Computed values

- non-polar orthorhombic (Pbcn) HfO2 with Y on 6.25% of the cation sites and compensating vacancies on 1.56% of the O sites, with the dopants filling adjacent cation planes in turn, normal to the polar phase's c axis, Hf₃₀Y₂O₆₃ supercell, zero stress: PBEsol minimum pseudocubic lattice parameter 4.953 Å, intermediate edge length of the pseudocubic cell 5.199 Å, max(apc, bpc, cpc) 5.661 Å
- tetragonal (P42/nmc) Hf₀.₅Zr₀.₅O₂ co-doped with 6.25 at.% Ge and 6.25 at.% Ti (cation basis), fully relaxed, single Hf₁₄Zr₁₄Ge₂Ti₂O₆₄ SQS: LDA (remark: not checked against measurements) minimum pseudocubic lattice parameter 4.988 Å, intermediate edge length of the pseudocubic cell 5.001 Å, max(apc, bpc, cpc) 5.137 Å
- tetragonal (P42/nmc) HfO₂:La,H with La at a cation-site fraction of 3.12% and H at an anion-site fraction of 1.56%, fully relaxed, single Hf₃₁LaO₆₃H SQS: r2SCAN+rVV10 (remark: not checked against measurements) minimum pseudocubic lattice parameter 5.069 Å, intermediate edge length of the pseudocubic cell 5.072 Å, max(apc, bpc, cpc) 5.197 Å
- tetragonal (P42/nmc) HfO2 with S on 3.12% of the anion sites, stress-free, Hf32O62S2 cell: r2SCAN (remark: not checked against measurements; the tetragonal cell is distorted, and is tetragonal only on average) minimum pseudocubic lattice parameter 5.119 Å, intermediate edge length of the pseudocubic cell 5.127 Å, max(apc, bpc, cpc) 5.218 Å
- Gd-substituted Pbca HfO₂ (antipolar orthorhombic), Gd/(all cations) = 12.5%, compensating O vacancy site fraction = 3.12%, on a (111) polar-phase template at -2% epitaxial strain, in its own energetically favored orientation, one Hf₂₈Gd₄O₆₂ quasirandom configuration: LDA (remark: not checked against measurements) minimum pseudocubic lattice parameter 5.008 Å, intermediate edge length of the pseudocubic cell 5.046 Å, max(apc, bpc, cpc) 5.133 Å
- tetragonal (P42/nmc) ZrO2 with Sn on 6.25% of the cation sites, clamped to the polar phase's (111) plane at +2% biaxial strain, in its own lowest orientation, one quasi-random Zr30Sn2O64 cell: PBEsol (remark: not checked against measurements; the tetragonal cell is distorted, and is tetragonal only on average) minimum pseudocubic lattice parameter 5.102 Å, intermediate edge length of the pseudocubic cell 5.104 Å, max(apc, bpc, cpc) 5.239 Å
- antipolar orthorhombic (Pbca) HfO2 with La on 12.5% of the cation sites and compensating vacancies on 3.12% of the O sites, clamped to the polar phase's (001) plane at -2% biaxial strain, in its own lowest orientation, one quasi-random Hf28La4O62 cell: LDA (remark: not checked against measurements) minimum pseudocubic lattice parameter 4.948 Å, intermediate edge length of the pseudocubic cell 5.107 Å, max(apc, bpc, cpc) 5.249 Å
- antipolar orthorhombic (Pbca) HfO2 with Sc on 6.25% of the cation sites and compensating vacancies on 1.56% of the O sites, clamped to the polar phase's (001) plane at -1% biaxial strain, in its own lowest orientation, one quasi-random Hf30Sc2O63 cell: LDA (remark: not checked against measurements) minimum pseudocubic lattice parameter 4.927 Å, intermediate edge length of the pseudocubic cell 5.038 Å, max(apc, bpc, cpc) 5.123 Å
- Pr-doped monoclinic HfO₂ (P21/c) with Pr on 18.8% of cation sites and charge-compensating vacancies on 4.69% of O sites, fully relaxed, single Hf₂₆Pr₆O₆₁ SQS: r2SCAN+rVV10 (remark: not checked against measurements) minimum pseudocubic lattice parameter 5.190 Å, intermediate edge length of the pseudocubic cell 5.248 Å, max(apc, bpc, cpc) 5.326 Å
- monoclinic (P21/c) ZrO2 with Y on 6.25% of the cation sites and V on 6.25% of the cation sites, stress-free, one quasi-random Zr28Y2V2O64 cell: r2SCAN+rVV10 (remark: not checked against measurements) minimum pseudocubic lattice parameter 5.129 Å, intermediate edge length of the pseudocubic cell 5.197 Å, max(apc, bpc, cpc) 5.353 Å
- tetragonal (P42/nmc) Hf₀.₅Zr₀.₅O₂ co-doped with 6.25 at.% Mg and 12.5 at.% Nb (cation basis), fully relaxed, single Hf₁₃Zr₁₃Nb₄Mg₂O₆₄ SQS: HSE06 (remark: not checked against measurements; the tetragonal cell is distorted, and is tetragonal only on average) minimum pseudocubic lattice parameter 5.049 Å, intermediate edge length of the pseudocubic cell 5.069 Å, max(apc, bpc, cpc) 5.230 Å